RPBE on rescaled PBEsol geometries run on Rh (Fm-3m, #225), adsorbed N* on the (111) facet, one nitrogen atom per 8.0 Å of close-packed B ledge (triangular microfacet), attached to 1 Rh at the ledge's edge, 1 in the terrace and 2 at the ledge's foot, on an unreconstructed (332) vicinal face with 12.3 Å terraces (remark: not checked against measurements; a single point with large forces left, so relaxing it would change the energy) finished: energy relative to its best terrace site = 0.29 eV
PBEsol ΔSCF on r²SCAN+rVV10 geometries run on α-cristobalite SiO2(101) with 2.4 OSiMe3 and 2.4 OH per nm², C atom (in a molecule with no bond to the surface; bonded to 2 H and 2 C) of intact adsorbed EtCOOH, coverage 0.61 per nm² (remark: not checked against measurements; one of several forms of this termination; at best metastable, as a reacted form is lower) finished: core-level C 1s binding-energy shift (relative to C bonded to 2 H and 2 C in gaseous EtCOOH) = -1.05 eV
r²SCAN on HSE06 geometries run on HfO4Zr (Pc, #7), pair made of a La-for-Zr substitution and a Ta-for-Hf substitution (LaZr–TaHf), polar orthorhombic phase, Hf and Zr in alternate (001) planes, charge +1, spin 1/2, about C1 symmetry, nucleus: Zr with 7 O at 2.02 to 2.27 Å, 2.12 Å from the atom with the most spin (remark: a lower, rearranged state exists; the isotropic part is numerically unsure by about 3 MHz; the isotropic part lacks core polarization; in a test radical the isotropic part was over 25% off the all-electron value) finished: isotropic ⁹¹Zr hyperfine coupling a = 12.8 MHz
r²SCAN + T-matrix run on sapphire (Al2O3), C in an interstitial position (C(i)), charge state -2 (remark: not checked against measurements; the defect's scattering is probably a little low; a charged defect's resonance can depend on the cell's size) finished: lowest resonant phonon-scattering frequency (sharp or broad, from the scattering phase shifts) = 3.9 THz
DD-PBE0 on HSE06 geometries run on monoclinic HfO2 (P2_1/c, #14), pair made of a Sc-for-Hf substitution and Li in an interstitial position (Sc(Hf)–Li(i)), charge +1, spin 1/2, about C1 symmetry, nucleus: Hf with 7 O at 2.03 to 2.27 Å, 2.27 Å from the atom with the most spin finished: net spin on the atom (in its Voronoi cell) = -0.009 electrons
ωB97M-V/SMD//B3LYP-D4 run on the first intermediate in the aqueous cleavage of the Si-O bond of Si(OH)2F-OSi(OH)3 (a cluster model of SiO2) by acid hydrolysis with H3O⁺, 4 further explicit waters, etchant at 1 mol/L, associative path; at this point: adduct (remark: a structure keeps a stray imaginary mode) finished: Si-O Wiberg bond order (bond to the leaving group) = 0.66, intrinsic atomic orbital charge on the central Si = 1.95 e, intrinsic atomic orbital charge on the leaving O = -1.02 e
r²SCAN+rVV10 run on TiN/o-Hf0.5Zr0.5O2/TiN stack in short circuit ((001)-oriented Pca2_1 film, Ti-terminated (111) electrodes), 8 cation planes thick, ordered alloy, rock-salt TiN strained to fit the film, abrupt single-domain model, polarization counted from cubic fluorite, polarized from bottom to top, with one added O atom between cation planes 6 and 7 from the bottom, one per 79 Å², neutral cell, planes counted from the interface that the polarization points away from (remark: not checked against measurements; the film became distorted at an interface) finished: density of states at the Fermi level in cation plane 7 = 0.057 per eV per cation, density of states at the Fermi level in cation plane 8 = 0.33 per eV per cation
PBEsol on HSE06 geometries run on β-Ga2O3 (C2/m), Ca on Ga's site, charge +1, spin 1, on the Ga site with 6 O at a mean 2.00 Å, about C1 symmetry, nucleus: Ga with 4 O at 1.81 to 1.91 Å, 1.91 Å from the atom with the most spin finished: quadrupole coupling eQVzz/h of ⁶⁹Ga = 28.9 MHz, net spin on the atom (in its Voronoi cell) = -0.003 electrons
HSE06 run on an O vacancy with added F near the interface of amorphous La2O3 on amorphous SiO2, 0.3 Å into the amorphous SiO2 from interface 1 (remark: one site in one model; not checked against measurements) finished: binding energy (positive if bound) relative to interstitial F 4.8 Å into the amorphous SiO2 (Fermi level at the VBM of amorphous La2O3) = 3.41 eV, binding energy (positive if bound) relative to interstitial F 4.8 Å into the amorphous SiO2 (Fermi level at mid-gap of amorphous La2O3) = 3.41 eV
r²SCAN+rVV10//rev-vdW-DF2 run on formation of SiH2N(CH3)2* and H* from SiH3N(CH3)2* on the Co/Si-terminated CoSi(100) slab with CO preadsorbed at a surface density of 3.4 nm⁻², lateral cell area: 1.17 nm² (remark: the same calculation in rev-vdW-DF2 missed its lab check on clean surfaces' barriers; an adsorbed state may be short-lived; it may split as it lands; the slab's lower magnetic state isn't used) finished: activation barrier from the adsorbed reactant = 0.14 eV
optB88-vdW on rev-vdW-DF2 geometries run on pristine Mo(110), ordered monolayer of the alcohol C10H5F17O (R-OH → RO* + ½ H2, R = 1H,1H,2H,2H-perfluorodecyl), 2.38 molecules/nm², 1 per cell (remark: not checked against measurements; noisy by about 0.05 eV) finished: work function of the uncoated surface = 4.85 eV
RPBE on r²SCAN geometries run on Pd2Si (P-62m), dissolved Cr, rich limits set by the pure elements or spontaneous vacancies, ignoring other compounds (remark: the same calculation in r2SCAN missed its lab check) finished: equilibrium activation energy of diffusion by Pd vacancies, from its most stable site (Pd-rich) = 3.33 eV, equilibrium activation energy of diffusion by Pd vacancies, from its most stable site (Si-rich) = 1.37 eV
r²SCAN+rVV10 run on adsorbed W_6 cluster on the clean (001) surface of C54-type TiSi2, lowest total energy among the structures sampled, no cluster-surface reaction (remark: this method missed its lab check; rests on an intact structure that is metastable against reacting with the surface; the thin slab distorts; the surface is metastable, as it has a lower form) finished: binding energy per atom against isolated adatoms (positive if bound) = 1.43 eV, energy to detach one atom as an isolated adatom = 1.46 eV, energy per atom relative to the bulk metal = 1.84 eV, binding energy per atom against free atoms (positive if bound) = 6.51 eV, energy to split into adsorbed clusters of 4 and 2 atoms = 1.70 eV, energy to split into adsorbed clusters of 3 and 3 atoms = 2.16 eV
r²SCAN on HSE06 geometries run on N2OSi2 (Cmc2_1, #36), pair made of a B-for-Si substitution and a N antisite on the O site (BSi–NO), charge -1, spin 1/2, about C1 symmetry, nucleus: B with 4 N at 1.51 to 1.60 Å, part of the defect, 1.51 Å from the atom with the most spin finished: quadrupole coupling eQVzz/h of ¹¹B = -0.62 MHz, net spin on the atom (in its Voronoi cell) = -0.014 electrons
r²SCAN run on Cu (Fm-3m, #225), ordered alloy formed by replacing 1 out of every 16 Cu atoms with Te, neutral Cu15Te cell of space group Im-3m, uniaxial tension along [110], other stress components relaxed finished: true tensile stress (at 10% tensile strain) = 3.40 GPa
PBEsol at r²SCAN's lattice run on MgO, pair made of a N-for-O substitution and a Na-for-Mg substitution (NO–NaMg), charge +4, Cs symmetry, local vibrational mode: the highest of 3 (remark: its lab check passed, but had no case like this) finished: harmonic wavenumber = 946 cm-1
LAK + Landauer transport run on Ta impurity at the fcc Ir Σ9 (221)[1-10] symmetric tilt GB, substitutional (Ir replaced), solute loading 4.51 atoms per nm² (remark: the same calculation in r2SCAN missed its lab check on pure metals' clean boundaries; may not be converged) finished: specific resistance added to the clean boundary's = 0.307 fΩ m², specific resistance = 0.982 fΩ m², mean electron reflection probability = 65.4 %, Landauer conductance per area = 0.6661 ×10¹⁵ S/m²
HISS run on extra O atom at an interstitial site near the amorphous HfO2/amorphous InGaZnO4 interface, 4.5 Å inside a-InGaZnO4 from interface 2, coordinated by 2 O (q = +2) or by 1 In and 2 Zn (q = -2) (remark: one site in one model; not converged with the cell's size; the same calculation in HSE06 missed its lab check) finished: effective correlation energy U (charge +1) = 0.89 eV
r²SCAN run on amorphous gallium zinc oxide with an atomic Ga:Zn ratio of 5:1, Zn atom (bonded to 4 O; 3.19 Å from the defect) at an O vacancy (charge +2; the missing O was bonded to 3 Ga; nearest metals Ga at 2.0 Å, Ga at 2.1 Å, Ga at 2.7 Å, Ga at 2.7 Å and Zn at 3.2 Å) (remark: not checked against measurements; a learned potential made the glass; without the cell's charged background, about 0.2 eV higher per unit of positive charge; with the core hole its sign may differ) finished: initial-state Zn 1s binding-energy shift (relative to its element's mean in the defect-free film) = 0.45 eV, initial-state Zn 1s binding-energy shift (relative to the same atom without the defect) = 0.05 eV
r²SCAN run on amorphous gallium zinc oxide with an atomic Ga:Zn ratio of 1:2, O atom (bonded to 2 Ga and 1 Zn; 2.86 Å from the defect) at an O vacancy (charge 0; the missing O was bonded to 1 Ga and 2 Zn; nearest metals Ga at 1.5 Å, Zn at 1.5 Å, Zn at 1.9 Å, Ga at 3.0 Å and Zn at 3.3 Å) (remark: such values missed their lab check; a learned potential made the glass) finished: quadrupole coupling C_Q of ¹⁷O = 4.38 MHz, field-gradient asymmetry η = 0.41
HSE06 run on wurtzite AlN (P63mc), Sb on N's site, net spin 1 μB at charge +1 and 0 μB at charge 0 (remark: such values missed their lab check) finished: emission width at 0 K (electron capture at charge +1) = 0.51 eV
optB88-vdW//rev-vdW-DF2 run on CH3O adsorbed on Ru(0001) precovered with 0.6 cymene per nm², 1.59 nm² cell, cymene: p-cymene (remark: the same calculation in rev-vdW-DF2 missed its lab check on clean surfaces; the clean surface's cell may differ in width) finished: change in adsorption energy from the clean surface (positive if weaker) = 0.07 eV
HSE06 on r²SCAN geometries run on amorphous gallium zinc oxide with an atomic Ga:Zn ratio of 2:1, O atom (bonded to 3 Ga; 2.88 Å from the defect) at an O vacancy holding one H (charge -1; as H on metal; the missing O was bonded to 3 Ga; nearest metals Ga at 1.6 Å, Ga at 1.7 Å, Ga at 2.2 Å, Zn at 3.3 Å and Ga at 3.5 Å) (remark: such values missed their lab check; a learned potential made the glass; metals trap two of the electrons) finished: quadrupole coupling C_Q of ¹⁷O = 5.58 MHz
LAK on r²SCAN geometries run on amorphous In-Zn oxide (In:Zn = 1:2), O atom (bonded to 1 In and 3 Zn; 2.93 Å from the defect) at an O vacancy holding one H (charge +1; as H on metal; the missing O was bonded to 2 In and 2 Zn; nearest metals Zn at 1.9 Å, In at 2.1 Å, In at 2.2 Å, Zn at 2.7 Å and Zn at 3.4 Å) (remark: such values missed their lab check; a learned potential made the glass; includes a lasting rearrangement of the glass) finished: quadrupole coupling C_Q of ¹⁷O = -1.93 MHz
HISS run on SiO2 on Si0.75Ge0.25(001) pseudomorphic to Si, Si dangling bond (backed by two Si and one Ge, a model of the Pb1 centre) with P in place of the Si near the interface, within Si0.75Ge0.25, 1.0 Å from interface no. 1 (remark: one site in one model; not checked against measurements) finished: passivation reaction energy (negative if exothermic) exchanging atoms with black P and Si (Fermi level at mid-gap of Si0.75Ge0.25) = -1.55 eV
r²SCAN+rVV10 run on BiSbTe3 (P2/m, #10), C in an interstitial position (C(i)), ordered alloy (remark: this charge state isn't settled) finished: Bader charge of the C atom (defect charge +3) = -1.00 e, Bader charge of the C atom (defect charge -2) = -1.32 e
PBEsol on HSE06 geometries run on wurtzite GaN (P63mc), Al on Ga's site next to interstitial F, charge 0, spin 1/2, about Cs symmetry, nucleus: Ga with 4 N at 1.94 to 1.95 Å, 1.94 Å from the atom with the most spin, mean of 2 alike (remark: this charge is never the stable one; the isotropic part lacks core polarization) finished: isotropic ⁶⁹Ga hyperfine coupling a = -54.4 MHz, axial ⁶⁹Ga hyperfine coupling b (A∥ = a + 2b) = -0.80 MHz
optB88-vdW//rev-vdW-DF2 run on the reaction Al(C2H5)3* + ZrCpCl3* → Al(C2H5)3Cl* + ZrCpCl2* on Al-terminated D023-ZrAl3(110) (remark: the same calculation in rev-vdW-DF2 missed its lab check) finished: activation barrier from the separately adsorbed reactants = 0.66 eV
PBE0-D3(BJ)//ωB97X-D3(BJ) run on the gas-phase ligand exchange RuCl4 + Zn(C2H5)2 → Ru(C2H5)Cl3 + Zn(C2H5)Cl (remark: not checked against measurements; a ground state's spin is unsure) finished: reaction enthalpy at 298 K = -148.1 kJ/mol
transition-state theory on r²SCAN+rVV10 run on PSG with a cation fraction P/(P + Si) of 1/9 (model Si32P4O74), reaction Si-O + H2S → Si-SH + H-O of one molecule with one Si-O bond, for cleavage of one 1.62 Å bond selected for a low transition-state energy, where the attacked Si has 4 O neighbors and the departing O has 2 Si neighbors, with an Si–O–Si angle of 132° (remark: not checked against measurements; the glass is a bond-switching model; may be several orders of magnitude too high; no tunnelling or back reaction) finished: log10 of the rate constant in s⁻¹ (once the molecule is beside the bond, 25 °C) = -9.5, log10 of the rate per bond in s⁻¹ (in equilibrium with the gas at 1 bar, 25 °C) = -15.0
r²SCAN+rVV10 run on (2×1) Si(100) with H on every dimer atom, one each, etch step I(g) → I (on its neighbour Si), with the surface's Si-Si (the named bond) parted, and Si-H formed (the first reaction of I• near the Si-Si dimer bond of (*Si)2(*SiH)SiI), A = 1.18 nm² per surface cell (remark: the etchant has already bound at the start; the saddle may be that of another motion; without the halogen atom's spin-orbit coupling) finished: zero-point correction to the transition-state energy (relative to the separated reactants) = -0.01 eV
HSE06-D3(BJ)//r²SCAN+rVV10 run on hydroxylated anatase TiO2(001), with 4.7 terminal OH per nm², reaction O-H* + MgCp2 → O-Mg(C5H5)* + CpH (first ligand exchange), 1.28 nm² cell (remark: r2SCAN+rVV10 missed its lab check on barriers; charge probably enters the slab's conduction band, so it's sensitive to the k-mesh and method) finished: transition-state energy (relative to the separated reactants) = -0.52 eV, reverse barrier (from the adsorbed products) = 0.65 eV